Simulation summary

Compound, Space group, Functional, Remark, Result
AlBP2, P3m1, PBE, -, enthalpy of formation -0.22 eV/atom
ScGaN2O8, P-4, PBEsol, without LO-TO splitting, highest phonon wavenumber at q = 0 (without LO–TO splitting) 1017 cm-1